Computed values

We ran r2SCAN+rVV10 on Bi single atom + V_S(top) + V_S(bottom), nearest pair, in free-standing 1T-TiS₂ monolayer (at the transition state for passing through) and found that its deformation energy, E_def, of the 2D sheet is 2.34 eV.
When single Ru atom on freestanding graphene with a divacancy whose 4 edge carbons each bind a single H (at the transition state for passing through) is calculated with r2SCAN+rVV10, the deformation energy, E_def, of the 2D sheet is 1.65 eV.